{"formula": "(0 1 2)-oriented CuNb2Br2F12 surface", "sg": "P-1", "xc": "r²SCAN+rVV10", "remark": "perhaps lowered by a distortion", "surface formation energy [J/m2]": 0.2}
{"formula": "(0001)-oriented Ta2NbCo9 surface", "sg": "P-3m1", "xc": "DFT (r2SCAN)", "surface formation energy [J/m2]": 2.5}
{"formula": "(1 1 1)-oriented CaNiPd2 surface", "sg": "P4/mmm", "xc": "DFT-PBEsol", "surface formation energy [J/m2]": 0.9}
{"formula": "(10-12)-oriented Sr2AgCdSnBi surface", "sg": "P3m1", "xc": "DFT (r2SCAN)", "surface formation energy [J/m2]": 0.7}
{"formula": "CoIr7", "sg": "Fm-3m", "case": "(110) surface", "xc": "DFT (r2SCAN)", "surface formation energy [J/m2]": 2.9}
{"formula": "(1 0 0)-oriented Na2Mg3Pb2 surface", "sg": "P42/mcm", "xc": "DFT (r2SCAN)", "surface formation energy [J/m2]": 0.4}
{"formula": "(10-11)-oriented Pt3AlO2 surface", "sg": "P-3m1", "xc": "DFT (r2SCAN)", "surface formation energy [J/m2]": 1.7}
{"formula": "CaMgAg2Bi2", "sg": "P21/m", "case": "(100) surface", "xc": "r²SCAN+rVV10", "surface formation energy [J/m2]": 0.8}
{"formula": "(20-21)-oriented TiAs surface", "sg": "P63/mmc", "xc": "DFT-PBEsol", "surface formation energy [J/m2]": 1.4}
{"formula": "(01-12)-oriented Ra2Ba4Au3Sb3 surface", "sg": "P-3m1", "xc": "r²SCAN+rVV10", "surface formation energy [J/m2]": 0.6}
{"formula": "(1 1 0)-oriented Th2NiC2 surface", "sg": "I4/mmm", "case": "non-spin-polarized", "xc": "DFT (r2SCAN)", "surface formation energy [J/m2]": 1.2}
{"formula": "(21-31)-oriented Ti3GaB8 surface", "sg": "P6/mmm", "xc": "DFT (r2SCAN)", "surface formation energy [J/m2]": 2.4}
{"formula": "(2 0 -1)-oriented SbB3O6 surface", "sg": "C2", "xc": "r²SCAN+rVV10", "surface formation energy [J/m2]": 0.8}
{"formula": "(1 1 0)-oriented CdCr2SeS3 surface", "sg": "Imm2", "xc": "DFT (r2SCAN)", "remark": "may be polar", "surface formation energy [J/m2]": 0.8}
{"formula": "D019 Fe3Sn", "sg": "P63/mmc", "case": "(0001) surface", "xc": "DFT (r2SCAN)", "surface formation energy [J/m2]": 1.5}
{"formula": "V2SiO4", "sg": "Fd-3m", "case": "(100) surface", "xc": "r²SCAN+U", "surface formation energy [J/m2]": 1.8}
{"formula": "(1 1 1)-oriented Ra2BaWO6 surface", "sg": "Fm-3m", "xc": "DFT (r2SCAN)", "remark": "perhaps lowered by a distortion", "surface formation energy [J/m2]": 0.7}
{"formula": "(1 1 -1)-oriented Ca3Zn3Sc2S9 surface", "sg": "C2/c", "xc": "DFT (r2SCAN)", "surface formation energy [J/m2]": 0.5}
{"formula": "(0001)-oriented CrTeI surface", "sg": "R3m", "xc": "r²SCAN+rVV10", "surface formation energy [J/m2]": 0.1}
{"formula": "(11-21)-oriented NaAgF2 surface", "sg": "P3m1", "xc": "DFT (r2SCAN)", "remark": "perhaps lowered by a distortion", "surface formation energy [J/m2]": 0.4}
{"formula": "(1 1 0)-oriented CsAsTe surface", "sg": "I-4", "xc": "r²SCAN+rVV10", "surface formation energy [J/m2]": 0.1}
{"formula": "TlCd3O(OH)4F3", "sg": "P1", "case": "(012) surface", "xc": "r²SCAN+rVV10", "surface formation energy [J/m2]": 0.8}
{"formula": "(10-11)-oriented AlB2-type ZrB2 surface", "xc": "DFT (r2SCAN)", "surface formation energy [J/m2]": 2.9}
{"formula": "MgHg4Zn3S8", "sg": "P-4", "case": "(110) surface", "xc": "r²SCAN+rVV10", "surface formation energy [J/m2]": 0.5}
{"formula": "(11-22)-oriented Sc2Co3Si surface", "sg": "P63/mmc", "case": "non-spin-polarized", "xc": "DFT-PBEsol", "surface formation energy [J/m2]": 2.3}
{"formula": "(1 0 2)-oriented Ni4Pd3Cu surface", "sg": "P4/mmm", "xc": "DFT (r2SCAN)", "surface formation energy [J/m2]": 1.9}
{"formula": "LaTiN2", "sg": "P4/nmm", "case": "(001) surface", "xc": "DFT (r2SCAN)", "surface formation energy [J/m2]": 1.4}
{"formula": "(10-14)-oriented Li3Pm2TlSn surface", "sg": "R3m", "xc": "DFT (r2SCAN)", "surface formation energy [J/m2]": 0.8}
{"formula": "(1 1 1)-oriented chalcopyrite ZnSnN2 surface", "xc": "r²SCAN+rVV10", "remark": "may be polar", "surface formation energy [J/m2]": 1.9}
{"formula": "hexagonal Mn3Ge", "sg": "P63/mmc", "case": "(0001) surface", "xc": "DFT (r2SCAN)", "surface formation energy [J/m2]": 1.3}
{"formula": "(1 0 0)-oriented Ni2AlO4 surface", "sg": "Fd-3m", "xc": "DFT (r2SCAN)", "surface formation energy [J/m2]": 1.2}
{"formula": "(1 1 1)-oriented Co6RhPt surface", "sg": "P4/mmm", "xc": "DFT (r2SCAN)", "surface formation energy [J/m2]": 2.4}